Computed values

crystal & space group & system & method & remark & result \\
\hline
AlTaC$_2$ (aluminum tantalum carbide) & P3m1, #156 & Ge atom occupying an Al lattice site ($\mathrm{Ge_{Al}}$), sublattice concentration 1/9 & r2SCAN meta-GGA & - & lattice parameter a 3.572 Å; c-axis length 4.465 Å; average distance from the dopant site to its 5 nearest neighbors 2.123 Å; atomic volume change ΔΩ/Ω$_0$ -0.332 % \\
intermetallic ScPt$_2$In & P4/mmm, #123 & (110) face, film 7.3 angstroms in thickness & r2SCAN meta-GGA & - & work function 4.30 eV \\
intermetallic TiRhAl$_5$ & P4/mmm, #123 & neutral Al monovacancy ($\mathrm{V_{Al}}$) (12-fold site), 28-site supercell, all Δμ = 0 relative to the elemental phases & rVV10 & doubtful: it includes the strain energy of another functional's geometry & energy of formation 1.47 eV \\
intermetallic Sc$_2$Mn$_3$ZnCd$_3$ & Cm, #8 & - & r2SCAN+rVV10 & - & volume 16.1 Å³ per atom \\